We ran rev-vdW-DF2 on the band of the symmetric Si-C stretch of CH3 bonded to Si (mixed with the symmetric Si-O stretch of O bonded to two Si; one mode per cell) at the reacting site before the step O-SiMe3* + ZnEt2 → O-ZnEt* + SiMe3Et (earlier: SiMe3(NMe2) binds at O-H and loses NMe2 as HNMe2) on Q³ α-cristobalite SiO2(101) surface (4.9 SiOH nm⁻²) (A_cell = 1.6 nm²) (remark: not checked against measurements; less sure, as it couples to atoms that were held) and found that its absolute IR intensity A per cell (E-field perpendicular to the surface) is 4.5 km/mol.